HgZn3Se4 [P-43m] | r2SCAN-L | V/N 25 A^3/atom
LaAgCdP₂ [#156], at the lattice parameters of LaAgCdAs₂ | DFT-HSE06 | calculated electronic band gap 1.3 eV
Mg2PdNi [P4/mmm] | DFT-HSE06 | V/N 15 A^3/atom
Ag₃BiTe₄ [#121] | PET-OMAD-S (machine-learned potential) | lowest zone-center optical phonon frequency (negative if imaginary) 25.84 cm^-1
WRuAl [#151], at the lattice parameters of WCuAl | WC | D(E) averaged from about 0.2 eV below to about 0.2 eV above EF 0.695 states/eV per atom
WGe₂ [#180] | SevenNet-0 (machine-learned potential) | formation enthalpy 0.0 eV per atom
InGa₃AlAs₂Sb₃ [#8], under 4.5 GPa pressure | DFT-HSE06 | calculated electronic band gap 1.1 eV
Ti₂InS [#160] | SevenNet-l3i5 (machine-learned potential) (remark: without LO-TO splitting) | highest-frequency Γ mode without LO–TO splitting 384 cm^-1
RuAu5 [Cmmm] | DFT-PBEsol | bulk modulus K 178 GPa
MgMoAu2 [P4/mmm] | PET-OMAD-S (machine-learned potential) | bulk modulus K 152 GPa
TaNbC [#8] | HISS | D(E) averaged from about 0.4 eV below to about 0.4 eV above EF 0.290 states/eV per atom | energy of mixing ΔE_mix (reference states: Nb₂C and Ta₂C, both in space group P-31m) -3.689 meV/atom
NaLiMgS2 [P3m1] | PET-MAD-S 1.6 (machine-learned potential) | Hill shear modulus 23.80 GPa | modulus of elasticity (Hill average) 58.92 GPa | stiffness matrix element C11 82.06 GPa | stiffness matrix element C12 28.96 GPa | stiffness matrix element C13 16.73 GPa | stiffness matrix element C33 57.04 GPa
ScInN₂ [#166], -0.75% isotropic strain within the (0001) plane | TASK | calculated minimum direct energy gap 2.372 eV
Sr2Cr3As2O2 [I-4m2], -1% biaxial strain in the (001) plane | HSEsol | V/N 16 A^3/atom
Hf₄AlPb [#97] | TM | formation enthalpy -0.2 eV per atom
Cr₂MoFe [#225] | DFT (LDA) (remark: not the ground state; doubtful) | average band velocity magnitude at EF 1.796 10⁵ m/s